Within GGA-PBEsol, Si₄Ge₃C in Cm, monoclinic is found to have a volumetric mass density of 3.950 g/cc, a mean distance to the closest neighbouring atom of 2.155 angstrom, a lattice parameter a of 13.74 angstrom, a lattice parameter b of 3.698 angstrom, a length of lattice vector c of 6.367 angstrom and a lattice angle β of the conventional cell of 117.2 °.
Within PET-OMat-S+D3(BJ) (machine-learned potential), Sb substituting for Bi in Na3Bi in Fm-3m (1 in 8) is found to have a substitutional energy of -0.2 eV.